DFT results

At the r2SCAN level, tetragonal BiInScO2 [I4mm] shows a wavenumber of the lowest-lying optical phonon at the Brillouin zone centre (negative if imaginary) of -31.82 cm⁻¹.
According to PET-OMAD-S (machine-learned potential), monoclinic CdTlNaTe2 [C2/m] has a wavenumber of the lowest-lying optical phonon at the Brillouin zone centre (negative if imaginary) of 19.97 cm⁻¹.
At the LDA level, hexagonal dinickel germanide [P63/mmc] (+2% biaxial strain in the (0001) plane) shows an average DOS within approximately ±0.2 eV of the Fermi level of 0.591 states/eV per atom, a strain-induced change in total energy of 12.52 meV per atom and an average in-plane stress (tensile positive) of 8.843 GPa.
At the PET-MAD-S 1.6 (machine-learned potential) level, orthorhombic Ga3InPSbAs2 [Pmm2] shows a bulk modulus K of 60 GPa.
According to M05-2X, trigonal Hg7MgSSe7 [P3m1] (on the lattice of MgCd7SSe7) has a calculated band-gap energy of 2.58 eV.
At the BEEF-vdW level, monoclinic AgIrLa2 [P21/m] shows a mean atomic volume of 27.7 Å³ per atom.
According to SevenNet-0 (machine-learned potential), tetragonal Cu3Ti2Ca [P4/mmm] has a ΔEf of -0.10 eV atom⁻¹.
According to PBEsol, monoclinic FeTlS2 [C2/m] (remark: not the ground state; doubtful) has a ΔEf of -0.42 eV atom⁻¹.
At the PBEsol level, Ta2Al [Fmmm] (on the lattice of Mo2Al) shows a λ of 0.562 and an electron mean free path at 300 K of 5.373 nm.
At the r2SCAN+D3(BJ) level, Bi2GaO4F [C2/m] shows a ΔEf of -1.70 eV atom⁻¹.
At the LDA level, triclinic ZnMgSeS [P1] (on the lattice of MgCdSeS) shows a calculated minimum direct energy gap of 1.322 eV.
At the SG4 level, Cs2Pb2I2Cl3Br [Amm2] shows a calculated minimum direct energy gap of 1.605 eV.
At the LDA+SOC level, orthorhombic Cu2Ca3O5 [Immm] shows an average DOS within approximately ±0.4 eV of the Fermi level of 0.194 states/eV per atom.
According to MS1, RbIBr2 [R-3m] has a mean atomic volume of 40.7 Å³ per atom.
According to BEEF-vdW, diyttrium carbide electride (-1.6% biaxial strain in the (0001) plane) (remark: without LO-TO splitting) has a maximum zone-center phonon frequency (no LO-TO splitting) of 396 cm⁻¹.
According to PBEsol, trigonal W5Mo4 [P-3m1] (+1.5% shear strain between [1-100] and [0001]) has a wavenumber of the lowest-lying optical phonon at the Brillouin zone centre (negative if imaginary) of 116.4 cm⁻¹.
At the r2SCAN level, LuScInF7 [Amm2] shows a CBM effective mass of 1.22 m_e.
According to PBEsol, tetragonal indium phosphide [P42/mnm] has a density of 4.517 g cm⁻³, a mean nearest-neighbour distance of 2.527 Å, a lattice parameter along the a axis of 7.175 Å, a unit-cell edge length c of 4.165 Å and a mean P-site bond distance (CN = 4) of 2.551 Å. Experiment gives InP (cubic, F-43m) a density of 4.81 g/cm³ (300 K).
According to HSE06, BaYCuSe3 [Cmcm] (-3% biaxial strain in the (001) plane, other dimensions held) has a calculated minimum direct energy gap of 2.019 eV.
According to r2SCAN, triclinic GaAg2BSeS3 [P1] has a static dielectric constant ε0 of 9.9.
At the r2SCAN level, rhombohedral SrCaSeTe [R3m] shows a hole effective mass mh* harmonically averaged over directions of 0.423 m_e.
At the HSE06 level, Si3Al5 [Cmmm] shows a mean atomic volume of 15.5 Å³ per atom.
At the SevenNet-0 (machine-learned potential) level, orthorhombic InPdSc [Cmcm] shows a ΔEf of -0.69 eV atom⁻¹.
At the PET-MAD-S 1.6 (machine-learned potential) level, monoclinic Sn2GeC5 [Pm] shows a ΔEf of 1.06 eV atom⁻¹.